First-principles data

r2SCAN + T-matrix predicts that Sn on Si's site in 3C-SiC [F-43m] (neutral) (remark: not checked against measurements) has a lowest phonon resonance frequency (sharp or broad resonance) in the scattering phase shifts of 4.8 THz.

PBEsol (partly with r2SCAN force constants) + T-matrix predicts that a Mg interstitial defect in cubic indium(III) phosphide [F-43m, no. 216] (charge state +2) (remark: not checked against measurements; the defect's scattering is probably a little low; a charged defect's resonance can depend on the cell's size) has a lowest phonon resonance frequency (sharp or broad resonance) in the scattering phase shifts of 2.2 THz.

HSE06 (partly with r2SCAN force constants) + T-matrix gives Cu replacing Ga in wurtzite gallium(III) nitride (neutral charge state, spin magnetic moment 2 μB) (remark: not checked against measurements; leaves out scattering by the defect's spin or reorientation; rough, as its electronic state depends on the k-points) a lowest phonon resonance frequency (sharp or broad resonance) in the scattering phase shifts of 7.5 THz.

HSE06 (partly with r2SCAN force constants) + T-matrix gives La on C's site in C [Fd-3m] (charge +1) (remark: not checked against measurements; from a small supercell, whose images affect the defect strongly) a lowest phonon resonance frequency (sharp or broad resonance) in the scattering phase shifts of 5.4 THz.

PBEsol (partly with r2SCAN force constants) + T-matrix gives Y replacing Ga in corundum-type gallia (neutral charge state) (remark: not checked against measurements) a lowest phonon resonance frequency (sharp or broad resonance) in the scattering phase shifts of 3.1 THz.

r2SCAN + T-matrix predicts that a substitutional Pb impurity in diamond-cubic germanium (neutral charge state) (remark: not checked against measurements) has a lowest phonon resonance frequency (sharp or broad resonance) in the scattering phase shifts of 1.6 THz.

r2SCAN + T-matrix predicts that a substitutional Ni impurity in diamond cubic elemental silicon (neutral charge state) (remark: not checked against measurements; the change in the bonds probably reaches beyond the atoms calculated; rough, as its electronic state depends on the k-points; rough, as an atom is too loosely held to be harmonic) has a lowest phonon resonance frequency (sharp or broad resonance) in the scattering phase shifts of 1.2 THz.

HSE06 (partly with r2SCAN force constants) + T-matrix predicts that a W interstitial defect in zincblende gallium(III) arsenide (neutral charge state) (remark: not checked against measurements; from a small supercell, whose images affect the defect strongly) has a lowest phonon resonance frequency (sharp or broad resonance) in the scattering phase shifts of 1.9 THz.

r2SCAN + T-matrix predicts that Fe replacing Ge in zincblende Ge0.5Si0.5 (ordered structure, charge state -1, 1 unpaired electron) (remark: not checked against measurements; leaves out scattering by the defect's spin or reorientation; rough, as its electronic state depends on the k-points; the real, disordered material conducts heat much less well) has a lowest phonon resonance frequency (sharp or broad resonance) in the scattering phase shifts of 1.3 THz.

HSE06 (partly with r2SCAN force constants) + T-matrix gives interstitial Si in wurtzite AlN [P63mc] (charge +4) (remark: not checked against measurements; the defect's scattering is probably a little low; a charged defect's resonance can depend on the cell's size; rough, as an atom is too loosely held to be harmonic) a lowest phonon resonance frequency (sharp or broad resonance) in the scattering phase shifts of 1.8 THz.

HSE06 (partly with r2SCAN force constants) + T-matrix predicts that Ca replacing Hf in monoclinic hafnium dioxide [P2_1/c, no. 14] (charge state -2) (remark: not checked against measurements; the defect's scattering is probably a little low; a charged defect's resonance can depend on the cell's size; the host's anharmonic force constants fit less well than usual) has a lowest phonon resonance frequency (sharp or broad resonance) in the scattering phase shifts of 4.5 THz.

PBEsol (partly with r2SCAN force constants) + T-matrix predicts that Cr on B's site in zinc-blende BP [F-43m] (neutral, 3 unpaired electrons) (remark: not checked against measurements; leaves out scattering by the defect's spin or reorientation; rough, as its electronic state depends on the k-points; sensitive to a small gap between the defect's levels) has a lowest phonon resonance frequency (sharp or broad resonance) in the scattering phase shifts of 2.0 THz.

PBEsol (partly with r2SCAN force constants) + T-matrix gives an O interstitial defect in zincblende aluminium arsenide [F-43m, no. 216] (charge state -2) (remark: not checked against measurements; the defect's scattering is probably a little low; a charged defect's resonance can depend on the cell's size) a lowest phonon resonance frequency (sharp or broad resonance) in the scattering phase shifts of 3.4 THz.

HSE06 (partly with r2SCAN force constants) + T-matrix predicts that B on In's site in zinc-blende InAs [F-43m] (neutral) (remark: not checked against measurements) has a lowest phonon resonance frequency (sharp or broad resonance) in the scattering phase shifts of 2.8 THz.

r2SCAN + T-matrix gives Nb replacing Al in corundum (aluminium oxide) (charge state +2) (remark: not checked against measurements; the defect's scattering is probably a little low; a charged defect's resonance can depend on the cell's size) a lowest phonon resonance frequency (sharp or broad resonance) in the scattering phase shifts of 4.4 THz.

HSE06 (partly with r2SCAN force constants) + T-matrix predicts that a H interstitial defect in wurtzite indium(III) nitride [P6_3mc, no. 186] (charge state +1) (remark: not checked against measurements; the defect's scattering is probably a little low; a charged defect's resonance can depend on the cell's size; from a small supercell, whose images affect the defect strongly; rough, as an atom is too loosely held to be harmonic) has a lowest phonon resonance frequency (sharp or broad resonance) in the scattering phase shifts of 2.4 THz.